Calculated properties

Calculations on the reaction O-H* + Ge2H6 → O-GeH3* + GeH4 on OH-terminated amorphous HfO₂ (6.7 OH nm⁻²) (cell footprint 1.19 nm², gas pressure set to 10 Pa) with transition-state theory on rev-vdW-DF2//r2SCAN+rVV10 (remark: not checked against measurements; one patch of a glass that a learned potential made) yield a Arrhenius activation energy of desorption of the gaseous product (250 °C) of 0.23 eV and a log10 of the rate constant of desorption of the gaseous product in s⁻¹ (250 °C) of 11.8.

With transition-state theory on r2SCAN+rVV10, we obtain for the reaction O-H* + MoO2(acac)2 → O-MoO2(acac)* + Hacac (MoO2(acac)2 = bis(acetylacetonato)dioxomolybdenum) on H/O/TiN(111) with a full O layer on the next-layer N sites and an H:O ratio of 1:3, H sitting on O (cell footprint 1.62 nm², gas pressure set to 10 Pa) (remark: this method missed its lab check on sticking probabilities; a structure isn't fully relaxed; other bonds change too; the path was followed in a higher electronic state) a log10 of the reverse rate constant in s⁻¹ (250 °C) of 1.2 and a log10 of the reaction probability per collision (250 °C) of -7.1.